Calculations on BaCd (Pm$\bar{3}$m) with r²SCAN yield an enthalpy of formation of -0.3 eV per atom.
With r²SCAN, we obtain for SrPdCu$_{2}$Ga$_{4}$ (R$\bar{3}$m) an enthalpy of formation of -0.4 eV per atom.
With r²SCAN, we obtain for BaCeZn$_{2}$Si$_{2}$ (P$\bar{3}$m1) an enthalpy of formation of -0.6 eV per atom.
With r²SCAN, we obtain for PtSnSi (R$\bar{3}$m) an enthalpy of formation of -0.4 eV per atom.
With r²SCAN, we obtain for TiCuAu (I4mm) an enthalpy of formation of -0.3 eV per atom.
Calculations on Mn3FeP4 (Pm) with r²SCAN yield an enthalpy of formation of -0.5 eV per atom.
With r²SCAN+rVV10, we obtain for C$_{6}$H$_{7}$IN$_{2}$S (P$\bar{1}$) an enthalpy of formation of -0.1 eV per atom.
With r²SCAN, we obtain for CaGa8 (I4/mmm) an enthalpy of formation of -0.1 eV per atom.
With r²SCAN+rVV10, we obtain for ordered Ca$_{4}$Sb$_{2.5}$As$_{0.5}$ (I$\bar{4}$) an enthalpy of formation of -1.2 eV per atom.
With r²SCAN+rVV10, we obtain for TlPbBiCl$_{6}$ (P$\bar{3}$1c) an enthalpy of formation of -1.3 eV per atom.
Calculations on V4IrGaC2 (P-6m2) with r²SCAN yield an enthalpy of formation of -0.6 eV per atom.
With r²SCAN+rVV10, we obtain for Tl$_{3}$IBrF (P2$_{1}$/m) an enthalpy of formation of -1.2 eV per atom.
With r²SCAN, we obtain for Cu$_{5}$Ge$_{2}$ (Cmcm) an enthalpy of formation of 0.1 eV per atom.
Calculations on Sr$_{3}$Pt$_{3}$Zn$_{8}$ (Immm) with r²SCAN yield an enthalpy of formation of -0.5 eV per atom.
Calculations on C$_{4}$H$_{6}$N$_{4}$O (P2$_{1}$/c) with r²SCAN+rVV10 yield an enthalpy of formation of -0.2 eV per atom.
With r²SCAN+U+rVV10, we obtain for K$_{2}$CrBr$_{6}$ (Fm$\bar{3}$m) an enthalpy of formation of -1.3 eV per atom.